DFT results

Within PBEsol on r²SCAN geometries, an additional bismuth atom in the amorphous Mo2C matrix (atom relaxed after insertion at the largest voids, unweighted mean over sites) (remark: not checked against measurements; a learned potential made the glass) is found to have a solution energy (against bulk Bi) of 3.06 eV.

Sulfur trapped by the carbon vacancy in tantalum(IV) carbide (TaC) (space group Fm-3m, No. 225) (S adjacent to 6 Ta and 12 C, including the cost of creating the C vacancy, relative to gas-phase S2 and pure carbon) was studied in r²SCAN+rVV10 on rescaled r²SCAN geometries (remark: not checked against measurements), where its solution energy (without zero-point energy) equals 0.86 eV and its solution energy (with zero-point energy from r2SCAN) equals 0.91 eV.

F trapped at a vacancy of C in Ti2CN (space group I41/amd) (F next to 6 Ti, one N atom moved from its own site to a site of C, including the vacancy's formation, F taken from F2 gas, removed C referred to the pure element) was studied in PBEsol on rescaled r²SCAN geometries (remark: not checked against measurements), where its solution energy (without zero-point energy) equals -2.70 eV and its solution energy (with zero-point energy from r2SCAN) equals -2.68 eV.

Within r2SCAN, Ca on Si's site in NiSi2 (space group Fm-3m) (rich limits set by the pure elements or spontaneous vacancies, ignoring other compounds) (remark: not checked against measurements) is found to have a solution energy (Ni-rich, Ca from bulk Ca) of 1.08 eV and a solution energy (Si-rich, Ca from bulk Ca) of 1.24 eV.

Within r2SCAN, an additional silver atom in the amorphous LaAlO3 matrix (defect charge 0, energetically preferred site of each cell, arithmetic mean over cells) (remark: not checked against measurements; a learned potential made the glass) is found to have a solution energy (against bulk Ag) of 2.59 eV and a solution energy (against a free Ag atom) of -0.28 eV.

Within RPBE on r²SCAN geometries, germanium on the titanium site (Ge_Ti) in RuTi (space group Pm-3m, No. 221) (Δμ_i ≤ 0 and vacancy E_f ≥ 0 as the only bounds on the rich limits, no limits from other compounds) (remark: not checked against measurements) is found to have a solution energy (Ru-rich, Ge from bulk Ge) of -1.01 eV and a solution energy (Ti-rich, Ge from bulk Ge) of 0.47 eV.

Yttrium on the nickel site (Y_Ni) in nickel monoaluminide (NiAl) (space group Pm-3m, No. 221) (Δμ_i ≤ 0 and vacancy E_f ≥ 0 as the only bounds on the rich limits, no limits from other compounds) was studied in PBEsol on r²SCAN geometries (remark: not checked against measurements; may not be converged with the cell's size), where its solution energy (Ni-rich, Y from bulk Y) equals 3.76 eV and its solution energy (Al-rich, Y from bulk Y) equals 2.64 eV.

Within PBEsol on r²SCAN geometries, Zr on Al's site in PtAl2 (space group Fm-3m) (remark: not checked against measurements) is found to have a solution energy (against bulk Zr and bulk Al) of 0.50 eV.

Silicon on the rhodium site (Si_Rh) in rhodium aluminide (RhAl) (space group Pm-3m, No. 221) (Δμ_i ≤ 0 and vacancy E_f ≥ 0 as the only bounds on the rich limits, no limits from other compounds) was studied in RPBE on r²SCAN geometries (remark: not checked against measurements), where its solution energy (Rh-rich, Si from bulk Si) equals 3.15 eV and its solution energy (Al-rich, Si from bulk Si) equals 1.57 eV.

Manganese on the iridium site (Mn_Ir) in IrAl (space group Pm-3m, No. 221) was studied in optB86b-vdW on r²SCAN geometries (remark: not checked against measurements; may not be converged with the cell's size), where its solution energy (against bulk Mn and bulk Ir) equals 0.56 eV.

an extra Ni atom in phosphosilicate glass with one P to eight Si (net charge +2, Fermi energy at midgap, cell average over ground-state sites) was studied in r2SCAN (remark: not checked against measurements; the glass is a bond-switching model), where its solution energy (against bulk Ni) equals 3.39 eV and its solution energy (against a free Ni atom) equals -1.20 eV.

Yttrium on the silicon site (Y_Si) in titanium disilicide (TiSi2) (space group Fddd, No. 70) (Δμ_i ≤ 0 and vacancy E_f ≥ 0 as the only bounds on the rich limits, no limits from other compounds) was studied in RPBE on r²SCAN geometries (remark: not checked against measurements), where its solution energy (Ti-rich, Y from bulk Y) equals 1.48 eV and its solution energy (Si-rich, Y from bulk Y) equals 2.26 eV.